Computed values

When SnCoTh (#189) is calculated with r²SCAN, the Th 6d orbital occupancy per atom is 2.9, the DOS-weighted average of E − EF over occupied Th 6d states is -2.66 eV, the Th 5f orbital occupancy per atom is 0.6, the DOS-weighted average of E − EF over occupied Th 5f states is -1.57 eV, the Co 3d orbital occupancy per atom is 8.0 and the DOS-weighted average of E − EF over occupied Co 3d states is -1.57 eV.

When GaInNi4La2 (#164) is calculated with r²SCAN, the La 5d orbital occupancy per atom is 2.2, the DOS-weighted average of E − EF over occupied La 5d states is -2.44 eV, the La 4f orbital occupancy per atom is 0.2, the DOS-weighted average of E − EF over occupied La 4f states is -1.71 eV, the Ni 3d orbital occupancy per atom is 8.9 and the DOS-weighted average of E − EF over occupied Ni 3d states is -1.82 eV.

We ran r²SCAN+rVV10 on C5H6N2O2S (#2) and found that its C 2p orbital occupancy per atom is 2.4, its normalized first moment of the occupied C 2p projected density of states about the VBM is -5.85 eV, its H 1s orbital occupancy per atom is 0.6, its normalized first moment of the occupied H 1s projected density of states about the VBM is -5.71 eV, its O 2p orbital occupancy per atom is 4.6 and its normalized first moment of the occupied O 2p projected density of states about the VBM is -3.70 eV.

When Ga5Au2Mg4 (#10) is calculated with r²SCAN, the Au 5d orbital occupancy per atom is 9.7, the DOS-weighted average of E − EF over occupied Au 5d states is -5.43 eV, the Ga 4s orbital occupancy per atom is 1.4, the DOS-weighted average of E − EF over occupied Ga 4s states is -6.19 eV, the Ga 4p orbital occupancy per atom is 2.5 and the DOS-weighted average of E − EF over occupied Ga 4p states is -3.42 eV.

We ran r²SCAN on SnAl2Au4 (#166) and found that its Sn 5p orbital occupancy per atom is 2.6 and its DOS-weighted average of E − EF over occupied Sn 5p states is -3.49 eV.

When Ga3PdMg3Si2 (#189) is calculated with r²SCAN, the Pd 4d orbital occupancy per atom is 9.3, the DOS-weighted average of E − EF over occupied Pd 4d states is -3.95 eV, the Ga 4s orbital occupancy per atom is 1.2, the DOS-weighted average of E − EF over occupied Ga 4s states is -6.83 eV, the Ga 4p orbital occupancy per atom is 2.5 and the DOS-weighted average of E − EF over occupied Ga 4p states is -3.98 eV.

We ran r²SCAN on CuPt9Ta2 (#123) and found that its Ta 5d orbital occupancy per atom is 3.8, its DOS-weighted average of E − EF over occupied Ta 5d states is -4.23 eV, its Pt 5d orbital occupancy per atom is 8.9, its DOS-weighted average of E − EF over occupied Pt 5d states is -3.89 eV, its Cu 3d orbital occupancy per atom is 9.8 and its DOS-weighted average of E − EF over occupied Cu 3d states is -1.89 eV.

We ran r²SCAN on Y2RuSi (P21/m) and found that its Y 4d orbital occupancy per atom is 2.0, its DOS-weighted average of E − EF over occupied Y 4d states is -2.02 eV, its Ru 4d orbital occupancy per atom is 7.6, its DOS-weighted average of E − EF over occupied Ru 4d states is -2.17 eV, its Si 3p orbital occupancy per atom is 3.0 and its DOS-weighted average of E − EF over occupied Si 3p states is -2.79 eV.

We ran r²SCAN+rVV10 on AgRbHCl3 (#12) and found that its Cl 3p orbital occupancy per atom is 5.6 and its normalized first moment of the occupied Cl 3p projected density of states about the VBM is -2.26 eV.

We ran r²SCAN on Pd3RhAs2 (#72) and found that its As 4p orbital occupancy per atom is 3.4 and its DOS-weighted average of E − EF over occupied As 4p states is -5.22 eV.

We ran r²SCAN on indium trifluoride (#62) and found that its In 5s orbital occupancy per atom is 0.4, its normalized first moment of the occupied In 5s projected density of states about the VBM is -3.88 eV, its In 5p orbital occupancy per atom is 0.5, its normalized first moment of the occupied In 5p projected density of states about the VBM is -2.02 eV, its F 2p orbital occupancy per atom is 5.6 and its normalized first moment of the occupied F 2p projected density of states about the VBM is -0.97 eV.

We ran r²SCAN on FeHf4P (#124) and found that its Hf 5d orbital occupancy per atom is 3.1, its DOS-weighted average of E − EF over occupied Hf 5d states is -1.92 eV, its Fe 3d orbital occupancy per atom is 6.8, its DOS-weighted average of E − EF over occupied Fe 3d states is -2.36 eV, its P 3p orbital occupancy per atom is 3.6 and its DOS-weighted average of E − EF over occupied P 3p states is -4.63 eV.

When C21H14N2O (#4) is calculated with r²SCAN+rVV10, the N 2p orbital occupancy per atom is 3.6 and the normalized first moment of the occupied N 2p projected density of states about the VBM is -6.09 eV.

We ran r²SCAN on Sr2Ir3PdSn4 (P-4m2) and found that its Ir 5d orbital occupancy per atom is 8.3, its DOS-weighted average of E − EF over occupied Ir 5d states is -2.46 eV, its Pd 4d orbital occupancy per atom is 9.4, its DOS-weighted average of E − EF over occupied Pd 4d states is -3.35 eV, its Sn 5s orbital occupancy per atom is 1.5 and its DOS-weighted average of E − EF over occupied Sn 5s states is -7.92 eV.

When In2Pd4La3 (#12) is calculated with r²SCAN, the La 5d orbital occupancy per atom is 2.0, the DOS-weighted average of E − EF over occupied La 5d states is -2.22 eV, the La 4f orbital occupancy per atom is 0.2, the DOS-weighted average of E − EF over occupied La 4f states is -2.06 eV, the Pd 4d orbital occupancy per atom is 9.3 and the DOS-weighted average of E − EF over occupied Pd 4d states is -3.23 eV.

When ZrBi4 (I-42m) is calculated with r²SCAN+rVV10, the Zr 4d orbital occupancy per atom is 3.1, the DOS-weighted average of E − EF over occupied Zr 4d states is -1.93 eV, the Bi 6s orbital occupancy per atom is 1.8, the DOS-weighted average of E − EF over occupied Bi 6s states is -10.80 eV, the Bi 6p orbital occupancy per atom is 3.2 and the DOS-weighted average of E − EF over occupied Bi 6p states is -2.54 eV.

When K3PuO4(OH)2·2H2O (#14) is calculated with r²SCAN+U, the K 3p orbital occupancy per atom is 6.0, the normalized first moment of the occupied K 3p projected density of states about the VBM is -11.61 eV, the Pu 6d orbital occupancy per atom is 1.7, the normalized first moment of the occupied Pu 6d projected density of states about the VBM is -3.05 eV, the Pu 5f orbital occupancy per atom is 4.8 and the normalized first moment of the occupied Pu 5f projected density of states about the VBM is -1.64 eV.

We ran r²SCAN on AcH2F6 (#12) and found that its F 2p orbital occupancy per atom is 5.5 and its normalized first moment of the occupied F 2p projected density of states about the VBM is -1.42 eV.

We ran r²SCAN+rVV10 on C8H4Cl12CuN6 (#2) and found that its Cu 3d orbital occupancy per atom is 9.3, its normalized first moment of the occupied Cu 3d projected density of states about the VBM is -2.71 eV, its C 2p orbital occupancy per atom is 1.9, its normalized first moment of the occupied C 2p projected density of states about the VBM is -6.84 eV, its N 2p orbital occupancy per atom is 3.8 and its normalized first moment of the occupied N 2p projected density of states about the VBM is -4.78 eV.

When NpNiPb2O8 (#65) is calculated with r²SCAN+U, the Pb 6s orbital occupancy per atom is 0.9, the normalized first moment of the occupied Pb 6s projected density of states about the VBM is -7.14 eV, the Pb 6p orbital occupancy per atom is 0.8, the normalized first moment of the occupied Pb 6p projected density of states about the VBM is -3.58 eV, the Ni 3d orbital occupancy per atom is 8.2 and the normalized first moment of the occupied Ni 3d projected density of states about the VBM is -2.49 eV.

We ran r²SCAN on B2 uranium monoarsenide and found that its U 6d orbital occupancy per atom is 2.5, its U 5f orbital occupancy per atom is 3.0, its DOS-weighted average of E − EF over occupied U 5f states is -0.63 eV, its As 4s orbital occupancy per atom is 1.4, its DOS-weighted average of E − EF over occupied As 4s states is -10.65 eV and its As 4p orbital occupancy per atom is 3.4.

When Pd7Mg12Sr2 (#174) is calculated with r²SCAN, the Pd 4d orbital occupancy per atom is 9.7 and the DOS-weighted average of E − EF over occupied Pd 4d states is -3.17 eV.

We ran r²SCAN on TiZnAs2O6 (#8) and found that its Zn 3d orbital occupancy per atom is 9.9, its normalized first moment of the occupied Zn 3d projected density of states about the VBM is -4.25 eV, its Ti 3d orbital occupancy per atom is 1.9, its normalized first moment of the occupied Ti 3d projected density of states about the VBM is -3.29 eV, its As 4s orbital occupancy per atom is 1.4 and its normalized first moment of the occupied As 4s projected density of states about the VBM is -6.40 eV.

When plutonyl(VI) sulfate (#14) is calculated with r²SCAN+U, the O 2p orbital occupancy per atom is 4.6 and the normalized first moment of the occupied O 2p projected density of states about the VBM is -2.71 eV.